Calculations on a neutral Sr interstitial in Ba2SrSi6 in P-1 (36-atom cell) with r2SCAN yield a largest atomic shift in the host crystal of 0.963 Å. With r2SCAN, we obtain for neutral interstitial hydrogen in CaI$_{2}$ in Pnnm, orthorhombic (24-atom host supercell) a largest atomic shift in the host crystal of 0.405 Å. With PBEsol, we obtain for a neutral Li interstitial in LaYNb2O8 in C2 (24-atom cell) a largest atomic shift in the host crystal of 0.172 Å. With PBE, we obtain for a neutral oxygen vacancy (site 6 of 8) in ordered Zr$_{0.25}$Ti$_{0.75}$O$_{2}$ in P1, triclinic (24-atom host supercell) a largest atomic shift in the host crystal of 0.131 Å.